Simulation summary

## CsRbK₄I₆ (C2/m)
PET-OMat-S (machine-learned potential) results
heat of formation: -1.61 eV per atom

## ordered Sn₃.₅Si₀.₅C₃ (R3m)
r²SCAN results
heat of formation: 0.96 eV per atom

## Hg₂ZnTe₃ (P3̄m1)
HSE06 results
remark: doubtful: it includes the strain energy of another functional's geometry
heat of formation: -0.12 eV per atom

## YIn₃AlN₅ (R3m)
SevenNet-0 (machine-learned potential) results
heat of formation: -0.45 eV per atom